Computed values

Co$_2$GeWO$_7$ (No. 8), same cell size and shape as Co$_2$SnWO$_7$
functional: PBE
maximum local spin moment: 2.577 Bohr magnetons

Co2PCl (P3m1)
functional: PBE
maximum local spin moment: 1.809 Bohr magnetons